DFT results

barium nickel germanide (BaNiGe) (Cmce) | DFT (r2SCAN) | heat of formation: -0.5 eV atom⁻¹